{"formula": "SnNb2CGe2", "sg": "I-4m2", "xc": "r2SCAN", "enthalpy of formation [eV atom⁻¹]": 0.23}
{"formula": "Li2CdGe", "sg": "Fm-3m", "xc": "PET-MAD-S 1.6 (machine-learned potential)", "enthalpy of formation [eV atom⁻¹]": -0.26}
{"formula": "Re2V2S7Se", "sg": "Pm", "xc": "PBE+D3(BJ)", "enthalpy of formation [eV atom⁻¹]": -0.71}
{"formula": "WRe3O12", "sg": "Pmm2", "xc": "WC", "remark": "doubtful: it includes the strain energy of another functional's geometry", "enthalpy of formation [eV atom⁻¹]": -1.78}
{"formula": "AgInSn", "sg": "F-43m", "xc": "SCAN", "enthalpy of formation [eV atom⁻¹]": 0.09}
{"formula": "VPdSi", "sg": "P-62m", "xc": "PET-OMat-S (machine-learned potential)", "remark": "not the ground state", "enthalpy of formation [eV atom⁻¹]": -0.48}
{"formula": "ordered K0.5Li0.5TaO3", "sg": "R3", "xc": "PBE", "enthalpy of formation [eV atom⁻¹]": -2.78}
{"formula": "CdHgSTe", "sg": "R3m", "xc": "TPSS", "enthalpy of formation [eV atom⁻¹]": -0.25}
{"formula": "Pb2SnS3", "sg": "P-3m1", "xc": "PBEsol", "enthalpy of formation [eV atom⁻¹]": -0.53}
{"formula": "ordered Cu2Ge0.5Si0.5O4", "sg": "I-4", "xc": "r2SCAN", "remark": "doubtful: it includes the strain energy of another functional's geometry", "enthalpy of formation [eV atom⁻¹]": -1.28}
{"formula": "TiCo2NiSi2", "sg": "Pmc2_1", "xc": "PBEsol", "enthalpy of formation [eV atom⁻¹]": -0.60}
{"formula": "ordered HfSe1.5S0.5", "case": "nanosheet", "xc": "PBEsol", "enthalpy of formation [eV atom⁻¹]": -1.38}